Ca2Sn (Pnma), Ca vacancy, site 4c at 0.02 0.25 0.18 by HSE → E(0/-) - E_VBM 0.00 eV, E_CBM - E(0/-) 0.39 eV, E(-/2-) - E_VBM 0.03 eV, E_CBM - E(-/2-) 0.36 eV